reaction Ru(C6H6)(chd)* + O* → Ru(cyclo[CCHCHCHCHCH])(chd)* + OH* on Ru(10-15), chd: 1,3-cyclohexadiene; rev-vdW-DF2; C-H distance in the transition state (breaking bond) 1.46 Å; H-O distance in the transition state (forming bond) 1.28 Å; magnitude of the transition state's imaginary frequency (rigid slab) 1671 cm-1; net Bader charge on the adsorbate in the transition state -1.21 e; zero-point correction to the forward barrier -0.16 eV
Sc3Cu4Ge4 (Immm), r2SCAN structure, axes a < b < c; LAK + Boltzmann transport with a constant mean free path (remark: the same calculation in r2SCAN missed its lab check; so anisotropic that a polycrystal's value can lie far from the mean); apparent carrier density from the size of the mean Hall coefficient at 295 K 0.754 ×10²² cm⁻³; Hall mobility at 295 K per nm of mean free path 2.80 cm²/(V s)
low-density amorphous structure of InGaZnO$_4$ at 5.53 grams per cubic centimetre, Ga atom (bonded to 4 O; 3.80 Å from the defect) at an O vacancy (charge +2; the missing O was bonded to 1 In, 2 Ga and 1 Zn; nearest metals Ga at 2.1 Å, Ga at 2.2 Å, In at 2.5 Å, Zn at 2.8 Å and Ga at 3.7 Å); HSE06 on r2SCAN geometries (remark: such values missed their lab check; a learned potential made the glass); quadrupole coupling C_Q of ⁷¹Ga -21.6 MHz
a-Si$_3$N$_4$ surface bearing 4.3 NH$_2$ groups and 4.3 NH groups per nm², reaction N-H* + HfCp(NMe2)3 → N-Hf(C5H5)(NMe2)2* + HNMe2 (HfCp(NMe2)3 = (cyclopentadienyl)tris(dimethylamido)hafnium) at a full inhibitor layer of acetic acid (bound by AcOH + NH2* → C2H3O2* + NH3; 4.3 per nm²), less one molecule per cell,, lateral cell area 1.16 nm², under 10 Pa of gas; transition-state theory on r2SCAN+rVV10 (remark: not checked against measurements; its edge-sharing tetrahedra may be unusually reactive; one patch of a glass that a learned potential made; the slab has a lower form; with estimated vibrations); Arrhenius activation energy of the reaction from the adsorbed state (250 °C) 1.37 eV; log10 of the prefactor of the reaction from the adsorbed state in s⁻¹ (250 °C) 10.3; log10 of the rate constant of the reaction from the adsorbed state in s⁻¹ (250 °C) -2.9; log10 of the reverse rate constant in s⁻¹ (250 °C) 7.3; log10 of the reaction probability per collision (250 °C) -14.1
gaseous ReO(NH2)⁻, doublet, anion of: amidooxorhenium; r2SCAN-D4//ωB97X-D3(BJ) (remark: a ground state's spin is unsure); electronic energy of the quartet relative to the doublet 0.27 eV
initially bare anatase TiO$_2$(101) surface at an adsorbed HBr coverage of 3.4 nm⁻², reaction HBr(g) → HBr(surface, split or whole), A = 1.16 nm² per surface cell; RPBE//r2SCAN+rVV10 (remark: not checked against measurements); mean reaction energy (from zero up to this coverage) -0.48 eV; mean reaction energy (from 2.6 per nm² up to this coverage) -0.50 eV
bare WC(0001), ending in W, MoCl5 adsorbed on a full inhibitor layer of aniline (bound by aniline → C6H6N* + ½ H2; 3.4 per nm²), 0.88 nm² cell; transition-state theory on optB88-vdW//r2SCAN+rVV10 (remark: not checked against measurements; each molecule is taken to wait as the bound ion; the adsorbed precursor is ionized, so this holds only at about one per cell; with estimated vibrations); Arrhenius activation energy of molecular desorption (400 °C) 2.17 eV; log10 of the rate constant of molecular desorption in s⁻¹ (250 °C) -4.1; log10 of the rate constant of molecular desorption in s⁻¹ (400 °C) 0.6; log10 of the rate constant of molecular desorption in s⁻¹ (550 °C) 3.5
amorphous AlOF, ligand transfer F* + HCl → Cl* + HF, which hands Cl to a top Al atom (originally bonded to 4 F and 2 O), 1.39 nm² cell; HSE06-D3(BJ)//r2SCAN+rVV10 (remark: r2SCAN+rVV10 missed its lab check on barriers; a higher saddle may lie on the way; one site of one small amorphous model; the barrier may be largely the molecule's release from another site; the saddle may be that of another motion; the starting site has a lower form); activation barrier (from the adsorbed state) 0.85 eV; transition-state energy (relative to the separated reactants) 0.21 eV; reverse barrier (from an intermediate) 0.65 eV; overall barrier (largest rise from any state to a later one, desorption included) 0.85 eV